DFT results

Formula; Symmetry; Case; Functional; Remark; Result
Al₃Ag₂IrZrHf₂; Amm2; -; r²SCAN; -; field gradient's asymmetry (Hf) 0.42
AuMg₄Ge; P4/mmm; gold-197 Mössbauer spectra; r²SCAN; -; "quadrupole splitting (Au) -0.76 mm/s; field gradient Vzz (Au) -7.15 ×10²¹ V/m²; field gradient's asymmetry (Au) 0.00"
Ga₂Au₂Sr; I4/mmm; gold-197 Mössbauer spectra; r²SCAN; -; "quadrupole splitting (Au) 0.36 mm/s; field gradient Vzz (Au) 3.42 ×10²¹ V/m²; field gradient's asymmetry (Au) 0.00"
Pm3̄m CsPbBr₃ (100)/P6₃mc InN (112̄0) heterojunction; -; -; r2SCAN+rVV10 with HSE06 band edges; this method missed its lab check; conduction offset (film less substrate) 1.01 eV
MnAlSi; Pnma; -; HSE06+SOC; -; undoped Seebeck coefficient with scattering by density of states (900 K) -608 μV/K
Ba2HgTe2F2; P-4m2; -; r2SCAN+rVV10; -; "field gradient Vzz (Hg) -2.05 ×10²¹ V/m²; field gradient's asymmetry (Hg) 0.00"
NiNaK₂F₆; I4/mmm; -; r2SCAN+U; -; "field gradient Vzz (K) 0.65 ×10²¹ V/m²; quadrupole coupling size (K) 0.941 MHz; highest NQR line (K) 0.471 MHz; field gradient Vzz (Na) -0.73 ×10²¹ V/m²"
Co₂La₆C; C2/m; -; r2SCAN+rVV10; -; "field gradient Vzz (Co) 9.14 ×10²¹ V/m²; field gradient's asymmetry (Co) 0.25; quadrupole coupling size (Co) 92.8 MHz; highest NQR line (Co) 19.8 MHz; field gradient Vzz (C) -1.26 ×10²¹ V/m²; field gradient's asymmetry (C) 0.15"